Computed values

MACE-MPA-0 (machine-learned potential) predicts that tetragonal Al3AgNiPt (P4mm, tetragonal) (remark: doubtful: it relaxed to a cell whose proportions differ from the given one's by over 8%) has a C44 of 34.37 GPa, a Poisson's ratio (Hill) of 0.362, a longitudinal wave velocity of the polycrystalline aggregate of 4.526 km s⁻¹, a speed of sound (shear waves, polycrystal) of 2.106 km s⁻¹ and an elastic Debye temperature θD of 290.5 K.
GGA-PBEsol predicts that tetragonal ZnLa2BaTe5 (I4/mcm, tetragonal) has a C44 of 17.54 GPa, a Poisson's ratio (Hill) of 0.302, a longitudinal wave velocity of the polycrystalline aggregate of 3.234 km s⁻¹, a speed of sound (shear waves, polycrystal) of 1.723 km s⁻¹ and an elastic Debye temperature θD of 180.9 K.
SevenNet-l3i5+D3(BJ) (machine-learned potential) predicts that trigonal GaRbSbH (P3m1, trigonal) has a C44 of 15.32 GPa, a Poisson's ratio (Hill) of 0.302, a longitudinal wave velocity of the polycrystalline aggregate of 3.096 km s⁻¹, a speed of sound (shear waves, polycrystal) of 1.649 km s⁻¹ and an elastic Debye temperature θD of 185.4 K.
MACE-MPA-0 (machine-learned potential) predicts that tetragonal AlGa4N4As (I-4m2, tetragonal) (remark: doubtful: it relaxed to a cell whose proportions differ from the given one's by over 8%) has a C44 of 54.13 GPa, a Poisson's ratio (Hill) of 0.290, an empirically estimated Vickers hardness of 7.664 GPa, a longitudinal wave velocity of the polycrystalline aggregate of 5.620 km s⁻¹, a speed of sound (shear waves, polycrystal) of 3.054 km s⁻¹ and an elastic Debye temperature θD of 427.8 K.
PET-MAD-S 1.6 (machine-learned potential) gives Au2CuVTe4 (P-42m) a C44 of 15.19 GPa, a largest normal-mode wavenumber at the simulation cell's Brillouin-zone center of 255.6 cm-1, a Poisson's ratio (Hill) of 0.305, a longitudinal wave velocity of the polycrystalline aggregate of 2.764 km s⁻¹, a speed of sound (shear waves, polycrystal) of 1.464 km s⁻¹ and an elastic Debye temperature θD of 159.2 K.
GGA-PBEsol gives hexagonal SnAgZr4C2 (P-6m2, hexagonal) a C44 of 40.84 GPa, a Poisson's ratio (Hill) of 0.303, a longitudinal wave velocity of the polycrystalline aggregate of 5.334 km s⁻¹, a speed of sound (shear waves, polycrystal) of 2.837 km s⁻¹ and an elastic Debye temperature θD of 365.5 K.
PET-MAD-S 1.6 (machine-learned potential) predicts that Nb4TiMo3 (P4/mmm) has a C44 of 41.03 GPa, a Poisson's ratio (Hill) of 0.335, a longitudinal wave velocity of the polycrystalline aggregate of 4.872 km s⁻¹, a speed of sound (shear waves, polycrystal) of 2.428 km s⁻¹ and an elastic Debye temperature θD of 314.7 K.
r²SCAN gives rhombohedral AlBiO3 a C44 of 61.63 GPa, a Poisson's ratio (Hill) of 0.266, a longitudinal wave velocity of the polycrystalline aggregate of 5.344 km s⁻¹, a speed of sound (shear waves, polycrystal) of 3.019 km s⁻¹ and an elastic Debye temperature θD of 448.2 K.